Computed values

NaAgCu<sub>2</sub>Se<sub>2</sub> (P-3m1) / r2SCAN / ε″ (interband, 0.5 eV) 3.2 / ε″ (interband, 0.75 eV) 2.5 / ε″ (interband, 1 eV) 2.2 / ε″ (interband, 1.25 eV) 2.3 / ε″ (interband, 1.5 eV) 3.2 / ε″ (interband, 2 eV) 2.6